{"compound": "O₆Pb₂TiZr", "space_group": "P4mm", "method": "PBEsol", "energy per atom referenced to the Pmm2 structure [meV atom⁻¹]": -9.31}
{"compound": "O₅Ta₂", "space_group": "Cmmm", "method": "PBEsol", "remark": "doubtful: it includes the strain energy of another functional's geometry", "energy per atom referenced to the Pmm2 structure [meV atom⁻¹]": -30.26}